Computed values

| Compound | Space group | Case | Functional | Remark | Defect formation energy [eV] |
|---|---|---|---|---|---|
| TiMoS2Se2 | P3m1 | neutral antisite S on the Se sublattice (next to 3 Ti), 24-atom cell, from the pure elements | PET-MAD-S 1.6 (machine-learned potential) | doubtful: it includes the strain energy of another functional's geometry | -0.39 |
| TiN (titanium nitride) | - | neutral vacancy on the Ti sublattice, 32-atom cell, Ti-rich | DFT (PBE) | doubtful: it includes the strain energy of another functional's geometry | 3.31 |
| Mo2S3Se | P-3m1 | neutral S-on-Se antisite, 36-atom cell, from the pure elements | PBE+D3(BJ) | - | -0.57 |
| CdZnSSe | P3m1 | neutral H interstitial defect, 36-atom cell, from the pure elements | DFT (PBE) | doubtful: it includes the strain energy of another functional's geometry | 1.99 |
| ordered In0.5Ga0.5N | P3m1 | neutral vacancy on the Ga sublattice (site 2 of 2), under +2.4% of biaxial strain in the (0001) plane (on the ordered crystal's own axes), 32-atom cell, from the pure elements | DFT (PBEsol) | - | 6.81 |
| cuprostibite (dicopper antimonide) | - | neutral vacancy on the Cu sublattice (12-fold site), 24-atom cell, Sb-rich | DFT (PBEsol) | - | 0.43 |
| LaHg2 | P6/mmm | neutral La vacancy, under -1% of biaxial strain in the (0001) plane, 36-atom cell, La-rich | r2SCAN+D4 | doubtful: it includes the strain energy of another functional's geometry | 2.18 |
| CuPt-type In0.5Ga0.5As | - | neutral vacancy on the In sublattice, 28-atom cell, from the pure elements | MACE-MPA-0 (machine-learned potential) | - | 1.83 |
| HfNbCN | R3m | neutral antisite Nb on the Hf sublattice, 28-atom cell, from the pure elements | DFT (PBEsol) | - | 1.18 |
| B2 AlRh | Pm-3m | neutral vacancy on the Al sublattice, 32-atom cell, Rh-rich | r2SCAN meta-GGA | - | 0.08 |
| half-Heusler ScNiSb | F-43m | neutral antisite Ni on the Sb sublattice, 24-atom cell, from the pure elements | PET-OMat-S (machine-learned potential) | - | 3.25 |
| LaB4C2 | P4/mmm | neutral vacancy on the La sublattice, 28-atom cell, from the pure elements | r2SCAN meta-GGA | doubtful: it includes the strain energy of another functional's geometry | 1.13 |
| Ca6SnGeO2 | Fm-3m | neutral Ca vacancy, 30-atom cell, from the pure elements | PET-OMat-S (machine-learned potential) | - | 1.80 |
| MgRuN2 | R3m | neutral H interstitial, 28-atom cell, from the pure elements | DFT-LDA | doubtful: it includes the strain energy of another functional's geometry | -0.89 |
| HfTaNbC3 | Imm2 | neutral antisite Hf on the Ta sublattice, 30-atom cell, from the pure elements | r2SCAN meta-GGA | - | -0.91 |
| CoSbS (cobalt antimony sulfide) | P213 | neutral antisite Sb on the S sublattice, 24-atom cell, from the pure elements | r2SCAN meta-GGA | - | 2.29 |